Al2Ta3Ti3C4 [P3m1, No. 156], hafnium atom occupying a titanium lattice site (site 3 of 3), 1 out of 12 by PBEsol -> substitution energy E_sub 0.20 eV
cubic CoGe, tin atom occupying a germanium lattice site, 1 out of 16 by r2SCAN (remark: doubtful: it includes the strain energy of another functional's geometry) -> substitution energy E_sub 0.93 eV
Ga2PAs [Pm], Si substituting for As (site 1 of 3), 1 in 6 by LDA (remark: doubtful: it includes the strain energy of another functional's geometry) -> substitution energy E_sub 1.39 eV
alpha-PtO2 [P-3m1], Br substituting for O, 1 in 18 by PBE+D3(BJ) -> substitution energy E_sub 2.02 eV
WMoSe2Te2 [P-6m2], Nb substituting for W, 1 in 4 by rev-vdW-DF2 -> substitution energy E_sub -1.25 eV
InGa3S4 [P3m1], As substituting for S (site 2 of 4), 1 in 16 by vdW-DF-cx (remark: doubtful: it includes the strain energy of another functional's geometry) -> substitution energy E_sub 2.24 eV
SnZrS2Se2 [P3m1, No. 156], antimony atom occupying a tin lattice site, 1 out of 4 by LDA (remark: doubtful: it includes the strain energy of another functional's geometry) -> substitution energy E_sub 0.96 eV
IrPtO4 [Cmmm], F substituting for O (next to 1 Ir and 2 Pt), 1 in 16 by SevenNet-l3i5 (machine-learned potential) -> substitution energy E_sub -0.42 eV
AlSrSi [P-6m2, No. 187], cadmium atom occupying an aluminum lattice site, 1 out of 8 by LAK (remark: doubtful: it includes the strain energy of another functional's geometry) -> substitution energy E_sub 0.34 eV
Ge2Si5 [R3m, No. 160], arsenic atom occupying a silicon lattice site (site 3 of 10), 1 out of 30 by SevenNet-l3i5 (machine-learned potential) -> substitution energy E_sub 0.40 eV
CdI2-type TiTe2, iodine atom occupying a tellurium lattice site, 1 out of 18 by PET-MAD-S 1.6 (machine-learned potential) (remark: doubtful: it includes the strain energy of another functional's geometry) -> substitution energy E_sub -0.40 eV
AlYN2 [R-3m, No. 166], magnesium atom occupying an yttrium lattice site, 1 out of 7 by PBEsol -> substitution energy E_sub 2.16 eV
BiSb3Se3Te3 [Cm, No. 8], sulfur atom occupying a tellurium lattice site (site 3 of 3), 1 out of 9 by PBEsol+D3(BJ) (remark: doubtful: it includes the strain energy of another functional's geometry) -> substitution energy E_sub -0.34 eV
Ta3Al5 [P4/mmm], Ge substituting for Al (next to 6 Al and 6 Ta), 1 in 20 by LDA (remark: doubtful: it includes the strain energy of another functional's geometry) -> substitution energy E_sub 0.61 eV
CrNaS2 [R-3m, No. 166], chlorine atom occupying a sulfur lattice site, biaxial ε_∥ = -3% on (0001), doping level 1/14 by PBEsol -> substitution energy E_sub 0.32 eV
InAlO2 [P63/mmc], Cd substituting for In, 1 in 8 by SevenNet-l3i5 (machine-learned potential) -> substitution energy E_sub -0.08 eV
3C-SiC [F-43m, No. 216], phosphorus atom occupying a carbon lattice site, 1 out of 16 by r2SCAN (remark: doubtful: it includes the strain energy of another functional's geometry) -> substitution energy E_sub 2.46 eV
YCo2B2 [I4/mmm], Pd substituting for Co, 1 in 10 by r2SCAN (remark: doubtful: it includes the strain energy of another functional's geometry) -> substitution energy E_sub 0.64 eV
VRuCN [P3m1, No. 156], tungsten atom occupying a vanadium lattice site (next to 6 N), 1 out of 8 by PET-OMAD-S (machine-learned potential) -> substitution energy E_sub 1.25 eV
roquesite (InCuS2), cobalt atom occupying a copper lattice site, 1 out of 8 by PET-OMat-S+D3(BJ) (machine-learned potential) -> substitution energy E_sub 0.62 eV
fluorite-type CoSi2, indium atom occupying a silicon lattice site, 1 out of 16 by r²SCAN+rVV10+SOC (remark: doubtful: it includes the strain energy of another functional's geometry) -> substitution energy E_sub 2.13 eV
CuSrSb [P63/mmc, No. 194], sulfur atom occupying an antimony lattice site, 1 out of 8 by r2SCAN (remark: doubtful) -> substitution energy E_sub 0.07 eV
NiSb2 [Pnnm], Bi substituting for Sb, 1 in 16 by revPBE (remark: doubtful: it includes the strain energy of another functional's geometry) -> substitution energy E_sub 0.34 eV
FeLiP [P4/nmm, No. 129], antimony atom occupying a phosphorus lattice site, 1 out of 8 by SCAN (remark: doubtful: it includes the strain energy of another functional's geometry) -> substitution energy E_sub 1.79 eV
MoWN2 [Pmm2, No. 25], oxygen atom occupying a nitrogen lattice site (next to 2 Mo and 4 W), 1 out of 16 by PBEsol -> substitution energy E_sub -0.05 eV
Co6NbTa [P4/mmm, No. 123], hafnium atom occupying a tantalum lattice site, 1 out of 4 by MACE-MPA-0 (machine-learned potential) -> substitution energy E_sub 0.05 eV
antifluorite Li2Se [Fm-3m, No. 225], chlorine atom occupying a selenium lattice site, 1 out of 16 by BLYP (remark: doubtful: it includes the strain energy of another functional's geometry) -> substitution energy E_sub 1.72 eV
In4PN3 [P-43m, No. 215], germanium atom occupying a phosphorus lattice site, 1 out of 4 by PBEsol (remark: doubtful: it includes the strain energy of another functional's geometry) -> substitution energy E_sub 2.14 eV
beta-Si3N4 [P63/m], Ga substituting for Si, 1 in 12 by PBEsol -> substitution energy E_sub 3.55 eV
alpha-SnO [P4/nmm], Ga substituting for Sn, 1 in 16 by r²SCAN+rVV10 -> substitution energy E_sub 0.41 eV
Ga4FeAgSe8 [P1, No. 1], bismuth atom occupying a selenium lattice site (site 2 of 4), 1 out of 16 by r2SCAN (remark: doubtful: it includes the strain energy of another functional's geometry) -> substitution energy E_sub 1.30 eV
Si4GeC3 [P-43m], N substituting for Ge, 1 in 4 by BLYP (remark: doubtful: it includes the strain energy of another functional's geometry) -> substitution energy E_sub -3.91 eV